DFT results

crystal & space group & system & method & remark & result \\
\hline
rhombohedral Mg2HgZn2Se5 & No. 160 & - & DFT-HSE06 & - & ΔHf -0.96 eV atom⁻¹ \\
YInBi2 & P4/mmm & - & PET-OMat-S (machine-learned potential) & - & ΔHf -0.38 eV atom⁻¹ \\
Ca3NbN3 & Cmcm & C substituting for N (6-fold site), 1 in 12 & DFT-PBEsol & doubtful & net spin magnetization integrated over the cell 0.333 μ_B; max. atomic spin moment ms 0.057 μ_B \\
tetragonal MoNi2Al & No. 123 & (110) surface, d_slab = 5.7 Å & DFT (LDA) & doubtful: it includes the strain energy of another functional's geometry & surface energy γ 2.54 J/m² \\
tetragonal MgHf4N5 & No. 87 & (110) surface, d_slab = 10.0 Å & DFT-r2SCAN & - & average DOS within approximately ±0.2 eV of the Fermi level 0.355 states/eV per atom \\
orthorhombic MgCoCrS4 & No. 74 & vanadium dopant on a Cr site, substituted fraction x = 1/4 & DFT-r2SCAN & - & substitutional energy -0.14 eV \\
ZrSHBr & - & neutral V_Br in a sheet, pure-element reservoirs, 48-atom supercell & DFT-HSE06 & doubtful: it includes the strain energy of another functional's geometry & formation energy E_f 3.02 eV \\
trigonal Hf3Sn2S7Se3 & No. 156 & P_Se (site 3 of 3), substituted fraction x = 1/9 & HSE06+D3(BJ) & doubtful & calculated widest gap in the density of states around EF 0.755 eV \\